First-principles data

Crystal & System & Theory & Remark & ⁷¹Ga NMR quadrupolar coupling parameter C_Q [MHz] \\
\hline
amorphous InGaZnO4 (cooled at 270 K/ps) & Ga atom (bonded to 5 O at 1.88 to 2.00 Å), defect-free, quenched sample 7 & r²SCAN with semicore states & such values missed their lab check; a learned potential made the glass; the sign means little, as η is near 1 & 18.5 \\